Calculated properties

hydrogen-terminated silicon (100)-(2×1) with singly capped dimer atoms and 5.1 × 10¹⁴ cm⁻² of iodine in place of hydrogen, recoil ejection of SiI from the surface, kick along the outward normal to the group SiI as a whole, which has 3 Si-Si bonds to the surface and whose Si lies 2.35 Å below the highest atom, 1.18 nm² cell at 0 K, one trajectory after a recoil of 28.13 eV, the departing fragment being the kicked atoms with any ligands that hung on them, less any that have broken away by r²SCAN molecular dynamics -> kinetic energy associated with the fragment's normal velocity at 66.31 fs 19.40 eV, kinetic energy associated with the fragment's normal velocity at 76.52 fs 18.92 eV, kinetic energy associated with the fragment's normal velocity at 127.59 fs 1.60 eV, kinetic energy associated with the fragment's normal velocity at 142.76 fs 1.58 eV